DFT-r2SCAN run on CeO6Th2 [Immm, No. 71], +1.6% axial strain in the [001] direction finished: longest Ce–neighbour distance in the first coordination sphere = 2.398 Å
DFT-PBE run on Ce2ZrO6 [Immm], +1% biaxial strain in the (100) plane finished: longest Ce–neighbour distance in the first coordination sphere = 2.396 Å, strain component in the direction normal to (100) = -0.942 %